Computed values

Crystal, Symmetry, System, Method, Mean density of states in a window of roughly ±0.2 eV centred on EF [states/eV per atom]
BaGe3Si, I4mm, -, MS0, 0.377
LaSr, P-3m1, on the lattice of CaLa, r2SCAN+SOC, 1.167